Task: estimate the r2SCAN result for NaAgMnTe2 (P3m1).
Answer: total magnetization of the cell 30 μ_B and largest atomic spin magnetic moment 4.540 μ_B

Q: What does TASK give for a selenium-on-copper substitution in 3R β-CuCNS (R3m) (1 in 16) (remark: doubtful)?
A: The total magnetization of the cell is 0.489 μ_B and the largest atomic spin magnetic moment is 0.047 μ_B.

Task: estimate the LDA+SOC result for Ga substituting for Mg in Mg6TiO8 (Fm-3m) (4.17% Ga).
Answer: total magnetization of the cell 0.996 μ_B, largest atomic spin magnetic moment 0.291 μ_B and largest single-atom μ_orb (magnitude) 0.016 μ_B

Q: What does mBJ give for a ruthenium-on-rhodium substitution in InRhF6 (R-3) (1 in 4)?
A: The total magnetization of the cell is 1 μ_B and the largest atomic spin magnetic moment is 0.904 μ_B.

Q: What does r2SCAN+rVV10 give for a tungsten-on-selenium substitution (site 1 of 2) in γ-GaSe (1 in 14) (remark: doubtful: the moment doesn't fit the electron count, so bands are partly filled on this k-mesh)?
A: The total magnetization of the cell is 2.518 μ_B and the largest atomic spin magnetic moment is 1.848 μ_B.

Q: What does r2SCAN+D4 give for a bismuth-on-tellurium substitution (site 1 of 2) in Mg3Zn3Se4Te2 (P3m1) (1 in 6) (remark: doubtful: the moment doesn't fit the electron count, so bands are partly filled on this k-mesh)?
A: The total magnetization of the cell is 0.556 μ_B and the largest atomic spin magnetic moment is 0.120 μ_B.

Q: What does r2SCAN give for a niobium-on-gallium substitution in Ga2Te5 (I4/m) (12.5% Nb)?
A: The total magnetization of the cell is 2 μ_B and the largest atomic spin magnetic moment is 1.431 μ_B.

Q: What does HLE16 give for Sb substituting for Zn in Mg2HgZnS4 (I-42m) (1 in 5) (remark: doubtful)?
A: The total magnetization of the cell is 0.993 μ_B.

Q: What does SCAN+rVV10 give for a neutral Ti-on-Al antisite (site 2 of 2) in Al4TiGeO10 (Amm2) (48-atom cell)?
A: The total magnetization of the cell is 1 μ_B and the largest atomic spin magnetic moment is 0.727 μ_B.

Task: estimate the PBEsol result for a neutral B vacancy (site 1 of 2) in Ba2YB2O6Cl (P21/m) (48-atom cell).
Answer: total magnetization of the cell 1 μ_B and largest atomic spin magnetic moment 0.272 μ_B

Q: What does TM give for an antimony-on-tellurium substitution (5-fold site) in beta-TeI (1 in 12)?
A: The total magnetization of the cell is 1 μ_B and the largest atomic spin magnetic moment is 0.213 μ_B.

Q: What does PBEsol give for Zn substituting for In in InGaAl2O6 (R3m) (1 in 4)?
A: The total magnetization of the cell is 1 μ_B and the largest atomic spin magnetic moment is 0.113 μ_B.